First-principles data

compound & space group & method & atomic volume [Å³ per atom] \\
\hline
InAu$_6$Ge & I4/mmm & BEEF-vdW & 19.6 \\
GaKOSe & Pmm2 & DFT-PBEsol & 22.1 \\
WHg$_3$N$_4$ & I-42m & MACE-MPA-0 (machine-learned potential) & 16.6 \\
GaBN$_2$ & P-6m2 & rev-vdW-DF2 & 12.4 \\